{"compound": "Cu2ScTe3", "space_group": "C2/m", "method": "r2SCAN+rVV10", "formation energy [eV per atom]": -0.63}
{"compound": "LiAgMgI4", "space_group": "I-4", "method": "DFT (r2SCAN)", "density [g/cm³]": 4.13, "energy above competing phases [meV/atom]": 21, "cohesive energy [eV/atom]": 2.59}
{"compound": "LaNi2Al3", "space_group": "Cmcm", "method": "DFT (r2SCAN)", "spin polarisation of the current, negative for the minority spin [%]": 0.00, "lowest plasma frequency of any direction [eV]": 2.89, "highest plasma frequency of any direction [eV]": 3.76, "resistivity times mean free path [10⁻¹⁶ Ω m²]": 20.7, "resistivity times mean free path, along the best axis [10⁻¹⁶ Ω m²]": 15.9, "resistivity times mean free path, along the worst axis [10⁻¹⁶ Ω m²]": 25.0}
{"compound": "RaCaNi", "space_group": "P21/m", "method": "r2SCAN+rVV10", "remark": "the magnetic order is undecided", "magnetic moment [μB per atom]": 0.04}
{"compound": "Dy5S4", "space_group": "R-3m", "method": "DFT (r2SCAN)", "remark": "4f levels left out", "calculated band gap [eV]": 0.00}
{"compound": "NdZr15O32", "space_group": "P1", "method": "DFT-PBEsol", "volume [Å³ per atom]": 11.9}
{"compound": "BiScS3", "space_group": "R3c", "system": "Mo_Bi defect", "method": "the study of a defect (r2SCAN, against HSE06's band edges)", "defect's formation energy in mid-gap, under the growth that favours it [eV]": 1.64}
{"compound": "YFe5B2", "space_group": "P4/mmm", "method": "DFT (r2SCAN)", "shear modulus [GPa]": 69, "Young's modulus [GPa]": 177}